{"compound": "amorphous phase of InGaZnO4 (270 K/ps quench)", "system": "O atom (bonded to 1 In and 2 Ga; 3.83 Å from the defect) at an O vacancy holding one H (charge -1; as H on metal; the missing O was bonded to 2 In and 1 Ga; nearest metals In at 1.8 Å, Ga at 2.1 Å, In at 2.4 Å, In at 3.5 Å and Ga at 3.5 Å)", "method": "DFT-r2SCAN", "remark": "not checked against measurements; a learned potential made the glass; it may ionize in a larger cell; metals trap two of the electrons, and in HSE06 such forms are almost never as stable as charge +1; without the cell's charged background, about 0.2 eV higher per unit of positive charge; with the core hole its sign may differ", "initial-state O 1s core-level binding energy shift relative to the O average in the defect-free film [eV]": -0.06, "defect-induced initial-state shift in the O 1s binding energy of the same atom [eV]": -0.15}